Computed values

| compound | case | functional | remark | infrared intensity (per cell, summed over both in-plane directions) [km/mol] |
|---|---|---|---|---|
| α-cristobalite SiO2(101) surface with 4.9 single silanol groups per nm² | band of the O-H stretch of OH bonded to Hf and Si (one mode per cell) at the reacting site before the step Hf-O-H* + InMe3 → Hf-O-InMe2* + CH4 (earlier: HfCl4 binds at O-H and loses Cl as HCl, then H2O replaces the grafted group's Cl with OH, releasing HCl (three times)), in-plane cell area of 1.6 nm² | PBEsol | not checked against measurements; rough, from few k-points | 170 |